Computed values

r²SCAN predicts that monoclinic Cu2La2AsP (C2/m) has a ρ_calc of 6.822 g/cc, a mean nearest-neighbour (NN) spacing of 2.598 Å, a lattice parameter along the a axis of 18.60 Å, a unit cell dimension b of 4.082 Å, a lattice parameter c of 7.085 Å and a conventional-cell β of 112.4 degrees. GGA-PBEsol gives monoclinic Ga3In2P2Sb3 (Cm) an elastic-constant Debye temperature T_D of 266.3 K. LMBJ predicts that orthorhombic Mg2Pb4Ge2SeS7 (Fmm2) has a computed electronic band gap of 0.66 eV. MACE-MPA-0 (machine-learned potential) gives a (101)-oriented tetragonal Al4Fe5Si surface (P4/mmm) (11.0 Å thick film) a surface energy σ of 2.22 J m-2.